Calculated properties

We ran r²SCANh on Cs2W(O2)4 (P21/c) and found that its formation energy is -1.22 eV per atom.
We ran r²SCAN on LuMn6AlGe5 (No. 183) and found that its formation energy is -0.27 eV per atom.
We ran r²SCAN+rVV10 on Y4Sb3S (No. 166) and found that its formation energy is -1.60 eV per atom.
When La6CoPb2 (No. 225) is calculated with r²SCAN, the formation energy is -0.47 eV per atom.